DFT results

aqueous [Sc(NH2OH)(H2O)6]³⁺ (capped octahedral, singlet, ligand bound by 1 O on N, protonated at amine N; ligand, in any protonation state: hydroxylamine) was studied in ωB97M-V/SMD//B3LYP-D4 with no outer waters, where its HOMO energy equals -11.370 eV, its LUMO energy (may be a diffuse state) equals 0.266 eV, its continuum solvation energy equals -1812.6 kJ/mol and its dipole moment (about the center of mass) equals 4.96 D.
Within ωB97M-V/SMD//B3LYP-D4 with no outer waters, aqueous [SbF(OH)3]⁻ (seesaw, singlet) is found to have a HOMO energy of -9.181 eV, a LUMO energy (may be a diffuse state) of 1.081 eV, a continuum solvation energy of -273.1 kJ/mol and a dipole moment (about the center of mass) of 2.75 D.
aqueous [Fe(C3H4N2)(OH)(H2O)4]²⁺ (octahedral, sextet, ligand bound by 1 ring N, protonated at ring N; ligand, in any protonation state: imidazole) was studied in ωB97M-V/SMD//B3LYP-D4 with no outer waters, where its HOMO energy equals -9.526 eV, its LUMO energy (may be a diffuse state) equals -1.412 eV, its continuum solvation energy equals -845.9 kJ/mol and its dipole moment (about the center of mass) equals 7.04 D.
Within ωB97M-V/SMD//B3LYP-D4 with no outer waters, the aqueous [Ti(OH)₄(H₂O)₂] complex (distorted octahedral, singlet) is found to have a HOMO energy of -10.737 eV, a LUMO energy (may be a diffuse state) of 0.595 eV, a continuum solvation energy of -156.3 kJ/mol and a dipole moment of 10.85 D.
[GeCl₆]²⁻ in aqueous solution (octahedral, singlet) was studied in ωB97M-V/SMD//B3LYP-D4 with no outer waters, where its HOMO energy equals -9.383 eV, its LUMO energy (may be a diffuse state) equals -0.409 eV, its continuum solvation energy equals -674.0 kJ/mol and its dipole moment (about the center of mass) equals 0.01 D.
[Ni(C₆H₅O)(H₂O)₅]+ in water (octahedral, triplet, ligand bound by 1 phenolic O; ligand, in any protonation state: phenolate) was studied in ωB97M-V/SMD//B3LYP-D4 with no outer waters, where its HOMO energy equals -8.001 eV, its LUMO energy (may be a diffuse state) equals 0.508 eV, its continuum solvation energy equals -327.7 kJ/mol and its dipole moment (about the center of mass) equals 12.17 D.
Within ωB97M-V/SMD//B3LYP-D4 with no outer waters, aqueous [Fe(OH)4]⁻ (tetrahedral, sextet) is found to have a HOMO energy of -9.892 eV, a LUMO energy (may be a diffuse state) of 0.549 eV, a continuum solvation energy of -297.2 kJ/mol and a dipole moment (about the center of mass) of 0.10 D.
Within ωB97M-V/SMD//B3LYP-D4 with no outer waters, aqueous [Au(C6H4N3)(H2O)] (linear, singlet, ligand bound by 1 ring N; ligand, in any protonation state: benzotriazole) is found to have a HOMO energy of -8.515 eV, a LUMO energy (may be a diffuse state) of 0.772 eV, a continuum solvation energy of -110.2 kJ/mol and a dipole moment of 14.22 D.
Within ωB97M-V/SMD//B3LYP-D4 with no outer waters, [SbOCl₂(OH)₃]²⁻ in aqueous solution (octahedral, singlet) is found to have a HOMO energy of -9.490 eV, a LUMO energy (may be a diffuse state) of 0.042 eV, a continuum solvation energy of -845.1 kJ/mol and a dipole moment (about the center of mass) of 9.05 D.
Within ωB97M-V/SMD//B3LYP-D4 with no outer waters, aqueous [Ti(NH3)(H2O)5]³⁺ (octahedral, doublet) is found to have a HOMO energy of -9.896 eV, a LUMO energy (may be a diffuse state) of -0.292 eV, a continuum solvation energy of -1903.9 kJ/mol and a dipole moment (about the center of mass) of 1.80 D.
Within ωB97M-V/SMD//B3LYP-D4 with no outer waters, aqueous [Co(H2P2O7)(H2O)4] (octahedral, quartet, ligand bound by 2 phosphoryl O, protonated at phosphoryl O ×2; ligand, in any protonation state: pyrophosphate) is found to have a HOMO energy of -10.073 eV, a LUMO energy (may be a diffuse state) of 0.516 eV, a continuum solvation energy of -267.7 kJ/mol and a dipole moment of 21.38 D.
Within ωB97M-V/SMD//B3LYP-D4 with no outer waters, [Bi(C₂O₄)(H₂O)₆]+ in water (square antiprismatic, singlet, ligand bound by 2 carboxyl O; ligand, in any protonation state: oxalate) is found to have a HOMO energy of -9.997 eV, a LUMO energy (may be a diffuse state) of 0.475 eV, a continuum solvation energy of -561.3 kJ/mol and a dipole moment (about the center of mass) of 29.32 D.
Within ωB97M-V/SMD//B3LYP-D4 with no outer waters, [Zr(C₃H₂O₄)(OH)₃(H₂O)]− in water (distorted octahedral, singlet, ligand bound by 2 carboxyl O; ligand, in any protonation state: malonate) is found to have a HOMO energy of -9.938 eV, a LUMO energy (may be a diffuse state) of 0.692 eV, a continuum solvation energy of -337.5 kJ/mol and a dipole moment (about the center of mass) of 12.15 D.
[Co(C₃H₂O₄)(H₂O)₄]+ in water (octahedral, singlet, ligand bound by 2 carboxyl O; ligand, in any protonation state: malonate) was studied in ωB97M-V/SMD//B3LYP-D4 with no outer waters, where its HOMO energy equals -10.302 eV, its LUMO energy (may be a diffuse state) equals -0.770 eV, its continuum solvation energy equals -477.4 kJ/mol and its dipole moment (about the center of mass) equals 20.16 D.
Within ωB97M-V/SMD//B3LYP-D4 with no outer waters, the aqueous [Ge(H₃SiO₄)(OH)₃] complex (tetrahedral, singlet, ligand bound by 1 O, protonated at O ×3; ligand, in any protonation state: silicate) is found to have a HOMO energy of -11.549 eV, a LUMO energy (may be a diffuse state) of 0.386 eV, a continuum solvation energy of -123.8 kJ/mol and a dipole moment of 5.21 D.
[Cr(C₃H₄N₂)(H₂O)₅]³⁺ dissolved in water (octahedral, quartet, ligand bound by 1 ring N, protonated at ring N; ligand, in any protonation state: pyrazole) was studied in ωB97M-V/SMD//B3LYP-D4 with no outer waters, where its HOMO energy equals -10.186 eV, its LUMO energy (may be a diffuse state) equals -0.487 eV, its continuum solvation energy equals -1833.1 kJ/mol and its dipole moment (about the center of mass) equals 13.98 D.
aqueous [Au(C2H7NO)(H2O)]⁺ (linear, singlet, ligand bound by 1 amine N, protonated at alcohol O; ligand, in any protonation state: ethanolamine) was studied in ωB97M-V/SMD//B3LYP-D4 with no outer waters, where its HOMO energy equals -9.958 eV, its LUMO energy (may be a diffuse state) equals 0.637 eV, its continuum solvation energy equals -274.0 kJ/mol and its dipole moment (about the center of mass) equals 3.53 D.
the aqueous [Ge(HO₂)(OH)₃(H₂O)] complex (trigonal bipyramidal, singlet, ligand bound by 1 O, protonated at O; ligand, in any protonation state: peroxide) was studied in ωB97M-V/SMD//B3LYP-D4 with no outer waters, where its HOMO energy equals -10.421 eV, its LUMO energy (may be a diffuse state) equals 0.524 eV, its continuum solvation energy equals -135.6 kJ/mol and its dipole moment equals 9.31 D.
Within ωB97M-V/SMD//B3LYP-D4 with no outer waters, the aqueous [GeF₄(H₂O)₂] complex (octahedral, singlet) is found to have a HOMO energy of -12.890 eV, a LUMO energy (may be a diffuse state) of 0.447 eV, a continuum solvation energy of -172.5 kJ/mol and a dipole moment of 14.25 D.
Within ωB97M-V/SMD//B3LYP-D4 with no outer waters, [MoO₃(C₂O₄)]²⁻ in aqueous solution (distorted trigonal bipyramidal, singlet, ligand bound by 2 carboxyl O; ligand, in any protonation state: oxalate) is found to have a HOMO energy of -9.903 eV, a LUMO energy (may be a diffuse state) of 0.709 eV, a continuum solvation energy of -780.4 kJ/mol and a dipole moment (about the center of mass) of 2.77 D.
Within ωB97M-V/SMD//B3LYP-D4 with no outer waters, [Cu(S₂O₃)(H₂O)₃]− in water (roughly seesaw, singlet, ligand bound by 1 S; ligand, in any protonation state: thiosulfate) is found to have a HOMO energy of -8.132 eV, a LUMO energy (may be a diffuse state) of 0.565 eV, a continuum solvation energy of -351.7 kJ/mol and a dipole moment (about the center of mass) of 18.21 D.
Within ωB97M-V/SMD//B3LYP-D4 with no outer waters, [Ba(C₂H₃O₂)(H₂O)₇]+ in water (distorted dodecahedral, singlet, ligand bound by 1 carboxyl O; ligand, in any protonation state: acetate) is found to have a HOMO energy of -10.063 eV, a LUMO energy (may be a diffuse state) of 0.264 eV, a continuum solvation energy of -334.0 kJ/mol and a dipole moment (about the center of mass) of 16.58 D.
Within ωB97M-V/SMD//B3LYP-D4 with no outer waters, the aqueous [CoCl₂(OH)(H₂O)₃] complex (octahedral, singlet) (remark: a closed shell was kept, though an open one is lower) is found to have a HOMO energy of -9.835 eV, a LUMO energy (may be a diffuse state) of -0.520 eV, a continuum solvation energy of -131.1 kJ/mol and a dipole moment of 10.29 D.
Within ωB97M-V/SMD//B3LYP-D4 with no outer waters, [Cu(C₂H₇NO)(OH)(H₂O)₂]+ in water (square pyramidal, doublet, ligand bound by 1 alcohol OH and 1 amine N, protonated at coordinated alcohol O; ligand, in any protonation state: ethanolamine) is found to have a HOMO energy of -10.056 eV, a LUMO energy (may be a diffuse state) of -0.379 eV, a continuum solvation energy of -330.1 kJ/mol and a dipole moment (about the center of mass) of 9.56 D.